[rigid-ion Morse (force field)] SrAl2TiO6 [Imm2], -1% biaxial strain in the (010) plane: E(ε) − E(0) = 2.248 meV atom⁻¹, ⟨σ∥⟩ (tension positive) = -3.480 GPa